DFT results

## Fe2P2O7 [P21/c]
hybrid DFT (HSE06) results
maximum absolute site-projected moment within Fe spheres: 3.44 μB

## Mg14ZnCrO16 [Pmmm]
hybrid DFT (HSE06) results
maximum absolute site-projected moment within Cr spheres: 3.16 μB

## NaMn2VF8 [Cmmm]
hybrid DFT (HSE06) results
maximum absolute site-projected moment within Mn spheres: 4.24 μB
maximum absolute site-projected moment within V spheres: 1.55 μB

## Co(VO)2(PO4)2 [P21/c]
hybrid DFT (HSE06) results
maximum absolute site-projected moment within Co spheres: 2.63 μB
maximum absolute site-projected moment within V spheres: 0.75 μB

## CsK2CrCl8 [P2/m]
hybrid DFT (HSE06) results
maximum absolute site-projected moment within Cr spheres: 2.52 μB

## Cr2O2(PO4)(P2O7) [P21/c]
hybrid DFT (HSE06) results
maximum absolute site-projected moment within Cr spheres: 0.94 μB
maximum absolute site-projected moment within O spheres: 0.36 μB

## Mn3O2F4 [Pmn21]
hybrid DFT (HSE06) results
maximum absolute site-projected moment within Mn spheres: 4.10 μB
maximum absolute site-projected moment within F spheres: 0.11 μB

## Tl3UI2F6 [C2/m]
hybrid DFT (HSE06) results
maximum absolute site-projected moment within U spheres: 0.86 μB

## Li2ZnMn3O8 [P213]
hybrid DFT (HSE06) results
maximum absolute site-projected moment within Mn spheres: 2.59 μB
measured: LiZn0.5Mn1.5O4 (alloy, spinel): ordered moment = 1.98 μB (powder, for Mn, 1.5 K, neutron diffraction)

## MgNi2O4 [Pbcm]
hybrid DFT (HSE06) results
maximum absolute site-projected moment within Ni spheres: 0.93 μB

## HgMn5Cl12 [C2/m]
hybrid DFT (HSE06) results
maximum absolute site-projected moment within Mn spheres: 4.52 μB

## Y2VO5 [P212121]
hybrid DFT (HSE06) results
maximum absolute site-projected moment within V spheres: 0.75 μB

## CsK2Cu2F7 [I4/mmm]
hybrid DFT (HSE06) results
maximum absolute site-projected moment within Cu spheres: 0.83 μB

## Ra2MnNpO6 [Fm-3m]
hybrid DFT (HSE06) results
maximum absolute site-projected moment within Mn spheres: 4.19 μB
maximum absolute site-projected moment within Np spheres: 1.29 μB

## Li2MgFeF6 [P1]
hybrid DFT (HSE06) results
maximum absolute site-projected moment within Fe spheres: 3.45 μB

## ordered In0.5Ga0.5CrO3 [R3]
hybrid DFT (HSE06) results
maximum absolute site-projected moment within Cr spheres: 2.50 μB